Calculated properties

CoPt8 in I4/mmm / LDA (remark: doubtful: it includes the strain energy of another functional's geometry) / energy of formation -0.02 eV/atom
tetragonal In4GaZnLa6 in No. 139 / SevenNet-l3i5 (machine-learned potential) / energy of formation -0.51 eV/atom